DFT results

| formula | functional | remark | result | measured |
|---|---|---|---|---|
| GaAsSb (Sb fraction 0.9375)/Al₀.₅Ga₀.₅As₀.₂₅Sb₀.₇₅ heterostructure (substrate: AlAs₀.₃₇₅Sb₀.₆₂₅(001)) | HSE06 + spin-orbit coupling | - | conduction band offset of the second layer with respect to the first layer 0.277 eV; valence band offset of the first layer with respect to the second layer 0.367 eV; theoretical band gap Eg of the first layer 0.638 eV; theoretical band gap Eg of the second layer 1.28 eV | - |
| In0.6875Ga0.3125As0.5625P0.4375/In0.4375Al0.5625As0.75P0.25 on InP(001) | HSE06 + spin-orbit coupling | - | conduction band offset of the second layer with respect to the first layer 0.605 eV; valence band offset of the first layer with respect to the second layer 0.180 eV; theoretical band gap Eg of the first layer 0.884 eV; theoretical band gap Eg of the second layer 1.67 eV | - |
| In₀.₅Al₀.₀₆₂₅Ga₀.₄₃₇₅As/Al₀.₇₅Ga₀.₂₅As₀.₅Sb₀.₅ heterostructure (substrate: InP(001)) | HSE06 + spin-orbit coupling | - | conduction band offset of the second layer with respect to the first layer 0.926 eV; valence band offset of the first layer with respect to the second layer -0.111 eV; theoretical band gap Eg of the first layer 0.742 eV; theoretical band gap Eg of the second layer 1.56 eV | - |
| zinc telluride/magnesium sulfide heterostructure (substrate: Zn₀.₅₆₂₅Cd₀.₄₃₇₅Se(001)) | HSE06 + spin-orbit coupling | - | conduction band offset of the second layer with respect to the first layer -0.245 eV; valence band offset of the first layer with respect to the second layer 2.53 eV; theoretical band gap Eg of the first layer 2.02 eV; theoretical band gap Eg of the second layer 4.31 eV | - |
| In₀.₃₇₅Al₀.₆₂₅As₀.₈₇₅Sb₀.₁₂₅/InGaSb (In fraction 0.4375) heterostructure (substrate: InAs(110)) | HSE06 + spin-orbit coupling | - | conduction band offset of the second layer with respect to the first layer 0.358 eV; valence band offset of the first layer with respect to the second layer -0.858 eV; theoretical band gap Eg of the first layer 0.822 eV | - |
| GaAsSb (Sb fraction 0.25)/GaAsSb (Sb fraction 0.0625) heterostructure (substrate: AlAs₀.₈₇₅Sb₀.₁₂₅(001)) | HSE06 + spin-orbit coupling | - | conduction band offset of the second layer with respect to the first layer -0.0820 eV; valence band offset of the first layer with respect to the second layer 0.192 eV; theoretical band gap Eg of the first layer 0.887 eV; theoretical band gap Eg of the second layer 0.998 eV | - |
| PbTi0.25Ge0.75O3/NaSbO3 on LaAl0.5Ga0.5O3(001) | a dielectric-dependent hybrid + spin-orbit coupling | this method failed a lab check: barrier for electrons | conduction band offset of the second layer with respect to the first layer -0.878 eV | - |
| InAlAs (In fraction 0.875)/In₀.₃₁₂₅Al₀.₁₈₇₅Ga₀.₅Sb heterostructure (substrate: In₀.₈₇₅Al₀.₁₂₅As(001)) | HSE06 + spin-orbit coupling | - | conduction band offset of the second layer with respect to the first layer 0.899 eV; valence band offset of the first layer with respect to the second layer -0.758 eV; theoretical band gap Eg of the first layer 0.567 eV; theoretical band gap Eg of the second layer 0.708 eV | - |
| In0.3125Ga0.6875As/AlP on GaAs(001) | HSE06 + spin-orbit coupling | - | conduction band offset of the second layer with respect to the first layer -0.0169 eV; valence band offset of the first layer with respect to the second layer 1.02 eV; theoretical band gap Eg of the first layer 0.878 eV; theoretical band gap Eg of the second layer 1.89 eV | - |
| In₀.₂₅Ga₀.₇₅As₀.₃₁₂₅Sb₀.₆₈₇₅/AlAsSb (Sb fraction 0.8125) heterostructure (substrate: InAs(001)) | HSE06 + spin-orbit coupling | - | conduction band offset of the second layer with respect to the first layer 0.703 eV; valence band offset of the first layer with respect to the second layer 0.433 eV; theoretical band gap Eg of the first layer 0.336 eV; theoretical band gap Eg of the second layer 1.47 eV | - |
| BiAlO₃/sodium antimonate heterostructure (substrate: LSAT(001)) | a dielectric-dependent hybrid + spin-orbit coupling | this method failed a lab check: barrier for electrons | conduction band offset of the second layer with respect to the first layer -0.559 eV | - |
| In₀.₁₈₇₅Ga₀.₈₁₂₅As₀.₂₅Sb₀.₇₅/InAlSb (In fraction 0.1875) heterostructure (substrate: GaSb(001)) | HSE06 + spin-orbit coupling | - | conduction band offset of the second layer with respect to the first layer 0.777 eV; valence band offset of the first layer with respect to the second layer 0.217 eV; theoretical band gap Eg of the first layer 0.313 eV; theoretical band gap Eg of the second layer 1.31 eV | - |
| InAlAs (In fraction 0.6875)/GaAsSb (Sb fraction 0.9375) heterostructure (substrate: InP(001)) | HSE06 + spin-orbit coupling | - | conduction band offset of the second layer with respect to the first layer 0.581 eV; valence band offset of the first layer with respect to the second layer -0.896 eV; theoretical band gap Eg of the first layer 1.00 eV; theoretical band gap Eg of the second layer 0.688 eV | - |
| In0.1875Ga0.8125As0.25Sb0.75/AlAs0.5Sb0.5 on In0.5Ga0.5As(001) | HSE06 + spin-orbit coupling | - | conduction band offset of the second layer with respect to the first layer 0.303 eV; valence band offset of the first layer with respect to the second layer 0.790 eV; theoretical band gap Eg of the first layer 0.460 eV; theoretical band gap Eg of the second layer 1.55 eV | - |
| GaAsSb (Sb fraction 0.5)/Al₀.₃₇₅Ga₀.₆₂₅As₀.₆₂₅Sb₀.₃₇₅ heterostructure (substrate: InP(001)) | HSE06 + spin-orbit coupling | - | conduction band offset of the second layer with respect to the first layer 0.261 eV; valence band offset of the first layer with respect to the second layer 0.220 eV; theoretical band gap Eg of the first layer 0.741 eV; theoretical band gap Eg of the second layer 1.22 eV | - |
| AlGaN (Al fraction 0.3125)/aluminum nitride heterostructure (substrate: AlN(0001)) | HSE06 + spin-orbit coupling | - | conduction band offset of the second layer with respect to the first layer 1.06 eV; theoretical band gap Eg of the first layer 3.97 eV; theoretical band gap Eg of the second layer 5.64 eV | - |
| InGaAs (In fraction 0.3125)/Al₀.₆₂₅Ga₀.₃₇₅As₀.₇₅Sb₀.₂₅ heterostructure (substrate: In₀.₂₅Al₀.₇₅As(001)) | HSE06 + spin-orbit coupling | - | conduction band offset of the second layer with respect to the first layer 0.809 eV; valence band offset of the first layer with respect to the second layer 0.0233 eV; theoretical band gap Eg of the first layer 0.801 eV; theoretical band gap Eg of the second layer 1.63 eV | - |
| SiGe (Ge fraction 0.90625)/SiGe (Ge fraction 0.78125) heterostructure (substrate: Si₀.₅Ge₀.₅(001)) | HSE06 + spin-orbit coupling | - | conduction band offset of the second layer with respect to the first layer -0.0557 eV; valence band offset of the first layer with respect to the second layer 0.132 eV; theoretical band gap Eg of the first layer 0.756 eV; theoretical band gap Eg of the second layer 0.832 eV | - |
| In0.125Al0.375Ga0.5N/AlN on AlN(0001) | HSE06 + spin-orbit coupling | - | conduction band offset of the second layer with respect to the first layer 1.47 eV; theoretical band gap Eg of the first layer 3.26 eV; theoretical band gap Eg of the second layer 5.64 eV | - |
| Ca₀.₅Pb₀.₅Zr₀.₇₅Sn₀.₂₅O₃/strontium stannate heterostructure (substrate: BaSnO₃(001)) | a dielectric-dependent hybrid + spin-orbit coupling | this method failed a lab check: barrier for electrons | conduction band offset of the second layer with respect to the first layer -1.91 eV | - |
| SiGe (Ge fraction 0.5)/silicon heterostructure (substrate: Si₀.₂₅Ge₀.₇₅(001)) | HSE06 + spin-orbit coupling | - | conduction band offset of the second layer with respect to the first layer -0.438 eV; valence band offset of the first layer with respect to the second layer 0.240 eV; theoretical band gap Eg of the first layer 0.826 eV; theoretical band gap Eg of the second layer 0.627 eV | the interface of Si with Si0.5Ge0.5: conduction band offset 130 meV (Si0.5Ge0.5's edge is the higher, film, strained, on Si0.75Ge0.25 buffer, error 60 meV, in situ x-ray photoemission), valence band offset 360 meV, or 0.36 eV (Si0.5Ge0.5's edge is the higher, film, strained, on unstrained Si (y = 0), error 60 meV, in situ x-ray photoemission) |
| lead titanate/sodium antimonate heterostructure (substrate: LSAT(001)) | a dielectric-dependent hybrid + spin-orbit coupling | this method failed a lab check: barrier for electrons | conduction band offset of the second layer with respect to the first layer -0.871 eV | - |
| InGaAs (In fraction 0.75)/AlAsSb (Sb fraction 0.875) heterostructure (substrate: In₀.₇₅Ga₀.₂₅As(110)) | HSE06 + spin-orbit coupling | - | conduction band offset of the second layer with respect to the first layer 1.02 eV; valence band offset of the first layer with respect to the second layer -0.287 eV; theoretical band gap Eg of the first layer 0.421 eV; theoretical band gap Eg of the second layer 1.16 eV | - |
| barium stannate/barium zirconate heterostructure (substrate: LaYO₃(001)) | a dielectric-dependent hybrid + spin-orbit coupling | this method failed a lab check: barrier for electrons | conduction band offset of the second layer with respect to the first layer 2.72 eV | - |